First-principles data

Crystal & Case & Method & Remark & q_IAO(Si) in the ground state [e] \\
\hline
(111)Si/SiO₂ structure & Si atom (bonded to 3 O at 1.62 to 1.64 Å and 1 Si at 2.45 Å; 1.3 Å from the defect's centre; 6.1 Å into the amorphous SiO2 from the interface) at an O vacancy (charge 0; 5.6 Å into the amorphous SiO2 from the interface) in a stack & HSE06 hybrid DFT & one small model of the interface & 1.35 \\